{"formula": "hexagonal Na2ThP2", "sg": "P6_3/mmc, #194", "xc": "r²SCAN", "mass density [g cm⁻³]": 4.61, "ΔE vs. competing phases [meV atom⁻¹]": 122, "cohesive energy [eV/atom]": 3.90}
{"formula": "hexagonal BaCu2", "sg": "P6/mmm, #191", "xc": "PBE", "mass density [g cm⁻³]": 5.82, "ΔE vs. competing phases [meV atom⁻¹]": 21, "cohesive energy [eV/atom]": 3.01, "DOS at the Fermi level [per eV per atom]": 0.45}
{"formula": "monoclinic Pb2PdBr6", "sg": "P2_1/c, #14", "xc": "r2SCAN+rVV10", "mass density [g cm⁻³]": 6.35, "cohesive energy [eV/atom]": 3.01}
{"formula": "inverse perovskite Yb3SnO", "xc": "r2SCAN+rVV10", "mass density [g cm⁻³]": 10.26, "ΔE vs. competing phases [meV atom⁻¹]": -70, "cohesive energy [eV/atom]": 4.44, "DOS at the Fermi level [per eV per atom]": 0.44}
{"formula": "KNa3Th2P4", "sg": "P-3m1", "xc": "r²SCAN", "mass density [g cm⁻³]": 4.33, "ΔE vs. competing phases [meV atom⁻¹]": 30, "cohesive energy [eV/atom]": 3.95}
{"formula": "orthorhombic perovskite calcium hafnium oxide", "xc": "r2SCAN+rVV10", "mass density [g cm⁻³]": 7.03, "ΔE vs. competing phases [meV atom⁻¹]": -38, "cohesive energy [eV/atom]": 7.20}
{"formula": "tetragonal Zn2TeSe", "sg": "P-4m2, #115", "xc": "vdW-DF-cx", "mass density [g cm⁻³]": 5.52, "ΔE vs. competing phases [meV atom⁻¹]": 22}
{"formula": "orthorhombic lanthanum copper oxide", "xc": "r²SCAN", "mass density [g cm⁻³]": 7.07, "ΔE vs. competing phases [meV atom⁻¹]": 25, "cohesive energy [eV/atom]": 6.15, "measured": "density = 7.03 g/cm³ (single crystal, annealed in N2)"}
{"formula": "ThOI2", "sg": "R3m", "xc": "optB86b-vdW", "mass density [g cm⁻³]": 7.26}
{"formula": "rhombohedral YInSe2", "sg": "R-3m, #166", "xc": "r2SCAN+rVV10", "mass density [g cm⁻³]": 5.36, "ΔE vs. competing phases [meV atom⁻¹]": 33, "cohesive energy [eV/atom]": 4.60}
{"formula": "trigonal La2ThN3", "sg": "P-3m1, #164", "xc": "PBE", "mass density [g cm⁻³]": 8.38, "ΔE vs. competing phases [meV atom⁻¹]": -17, "cohesive energy [eV/atom]": 6.53, "DOS at the Fermi level [per eV per atom]": 0.21}
{"formula": "rhombohedral yttrium monoaluminate", "sg": "R-3c, #167", "xc": "r²SCAN", "mass density [g cm⁻³]": 5.39, "cohesive energy [eV/atom]": 6.86, "measured": "YAlO3 (perovskite, Pnma): density = 5.35 g/cm³ (from unit-cell volume)"}